Formula & Space group & Theory & Shear elastic modulus [GPa] & Young's modulus [GPa] \\
\hline
trigonal ordered K₁.₅Na₀.₅FeO₄ & P3̄m1, #164 & r2SCAN+U & 20 & 51 \\